* 3C-SiC (F-43m) containing 1.5×10²¹ cm⁻³ of substitutional Sb_Si (3.12% of the Si sublattice), periodically doped with neutral impurities, r2SCAN cell parameters from before doping: r2SCAN (remark: the same calculation in HSE06 missed its lab check) SOC-induced change in the optical effective mass (undoped host, rigid-band approximation, same electron concentration) 0.0 %
* SnO₂ (P42/mnm) with a substitutional antimony concentration of 1.7×10²¹ cm⁻³ (6.25% of the tin positions), periodically doped with neutral impurities, r2SCAN cell parameters from before doping: r2SCAN (remark: the same calculation in HSE06 missed its lab check) SOC-induced change in the optical effective mass (undoped host, rigid-band approximation, same electron concentration) 0.0 %
* SiGe (F-43m) with Sb on 3.12% of the Ge sites (7.3×10²⁰ cm⁻³), ordered alloy, periodic array of neutral dopants, at the undoped r2SCAN lattice: r2SCAN (remark: the same calculation in HSE06 missed its lab check) SOC-induced change in the optical effective mass (undoped host, rigid-band approximation, same electron concentration) 0.0 %
* 2H-MoTe₂ (space group P63/mmc) with Ta replacing 3.12% of the Mo atoms (4.1×10²⁰ cm⁻³), bulk layered material, neutral dopants in a periodic supercell, r2SCAN+rVV10 lattice constants of the pristine host: r2SCAN on r2SCAN+rVV10 geometries (remark: the same calculation in HSE06 missed its lab check) spin-orbit correction to the optical mass of the rigid-band host at equal hole concentration -12 %
* bulk Ge (Fd-3m) containing Al_Ge defects at a site fraction of 1.85% (8.1×10²⁰ cm⁻³), periodic array of neutral dopants, at the undoped r2SCAN lattice, conduction band edge taken at L: r2SCAN (remark: the same calculation in HSE06 missed its lab check) spin-orbit correction to the optical mass of the rigid-band host at equal hole concentration 13 %
* N-doped 3C-SiC (F-43m, 7.6×10²⁰ cm⁻³, 1.56% of C sites substituted), periodically doped with neutral impurities, r2SCAN cell parameters from before doping: r2SCAN (remark: the same calculation in HSE06 missed its lab check) SOC-induced change in the optical effective mass (undoped host, rigid-band approximation, same electron concentration) 0.0 %
* ZnO (P63mc) at a doping level of 2.6×10²¹ cm⁻³ (6.25% substitution of O by Br), periodically doped with neutral impurities, r2SCAN cell parameters from before doping: r2SCAN (remark: the same calculation in HSE06 missed its lab check) SOC-induced change in the optical effective mass (undoped host, rigid-band approximation, same electron concentration) 0.0 %
* 2H-MoSe₂ (space group P63/mmc) with As replacing 1.56% of the Se atoms (5.0×10²⁰ cm⁻³), bulk layered material, neutral dopants in a periodic supercell, r2SCAN+rVV10 lattice constants of the pristine host: r2SCAN on r2SCAN+rVV10 geometries (remark: the same calculation in HSE06 missed its lab check) spin-orbit correction to the optical mass of the rigid-band host at equal hole concentration 0.0 %
* fluorine-doped SnO₂ (P42/mnm) with [F_O] = 8.6×10²⁰ cm⁻³ (1.56% of that sublattice), periodically doped with neutral impurities, r2SCAN cell parameters from before doping: r2SCAN (remark: the same calculation in HSE06 missed its lab check) SOC-induced change in the optical effective mass (undoped host, rigid-band approximation, same electron concentration) 0.0 %
* 2H-WS₂ (space group P63/mmc) with Br replacing 1.56% of the S atoms (5.7×10²⁰ cm⁻³), bulk layered material, neutral dopants in a periodic supercell, r2SCAN+rVV10 lattice constants of the pristine host: r2SCAN on r2SCAN+rVV10 geometries (remark: the same calculation in HSE06 missed its lab check) SOC-induced change in the optical effective mass (undoped host, rigid-band approximation, same electron concentration) 5 %
* bulk Si (Fd-3m) containing Al_Si defects at a site fraction of 1.56% (7.7×10²⁰ cm⁻³), periodically doped with neutral impurities, r2SCAN cell parameters from before doping: r2SCAN (remark: the same calculation in HSE06 missed its lab check) spin-orbit correction to the optical mass of the rigid-band host at equal hole concentration 2 %
* 4H-SiC (P63mc) with a substitutional N concentration of 1.3×10²¹/cm³ (2.78% of C lattice sites), periodic array of neutral dopants, site beside 4 Si (hexagonal), at the undoped r2SCAN lattice, site symmetry 3m: r2SCAN (remark: the same calculation in HSE06 missed its lab check; another form is close in energy, and other methods may prefer it) SOC-induced change in the optical effective mass (undoped host, rigid-band approximation, same electron concentration) 0.0 %